{"compound": "polar orthorhombic (Pca21) HfO2 with Al on 3.12% of the cation sites and P on 3.12% of the cation sites", "system": "stress-free, one quasi-random Hf30AlPO64 cell, uniform polarization reversal through the tetragonal structure", "method": "r2SCAN+rVV10", "remark": "not checked against measurements; a more distorted form of the stress-free polar phase is lower; the tetragonal structure is distorted", "energy barrier to polarisation reversal, ΔE_b [meV per formula unit]": 51.6, "energy of the polarization-reversed state with respect to the starting state, for a fixed dopant arrangement [meV per formula unit]": -7.5, "spontaneous polarisation along c, taken as half the switched charge [μC cm⁻²]": 44.8}
{"compound": "polar orthorhombic Hf0.5Zr0.5O2 (space group 29) with cation-site Sr at 3.12% and compensating O vacancies on 1.56% of the O sublattice", "system": "(001)-oriented film at +2% biaxial strain, single Zr16Hf15SrO63 special quasirandom structure, lowest unconstrained polarization-switching path found for 32 formula units", "method": "LDA", "remark": "not checked against measurements; the path passes a structure below both polar states; its saddle is one of uniform reversal", "energy barrier to polarisation reversal, ΔE_b [meV per formula unit]": 23.8}